Dy$_3$Au$_3$As$_4$ (space group I-43d) | the study of doping limits (r²SCAN, against HSE06's band edges) | CBM energy minus n-type Fermi-level pinning energy 0.57 eV | p-type doping limit above the VBM 0.09 eV